DFT results

compound; symmetry; system; method; remark; result
ferroelectric orthorhombic hafnium oxide; -; pair made of nitrogen substituting for oxygen and magnesium substituting for hafnium, charge +2, spin 1/2, on the O site with 3 Hf at a mean 2.10 Å, about C1 symmetry, nucleus: O with 4 Hf at 2.10 to 2.34 Å, 3.63 Å from the atom with the most spin; r²SCAN on HSE06 geometries; the electron may be partly the host's own; "quadrupolar coupling constant χ of oxygen-17 1.00 MHz; Voronoi spin population of the atom 0.009 electrons"
HZO (HfZrO4); Pc; pair made of aluminum substituting for zirconium and aluminum substituting for hafnium, polar orthorhombic phase, Hf and Zr in alternate (001) planes, charge -1, spin 1/2, about C1 symmetry, nucleus: O with 2 Zr at 2.00 to 2.10 Å and 1 Hf at 2.03 Å, 2.83 Å from the atom with the most spin; PBEsol on HSE06 geometries; "this charge is never the stable one; the sign means little, as η is near 1"; quadrupolar coupling constant χ of oxygen-17 -1.05 MHz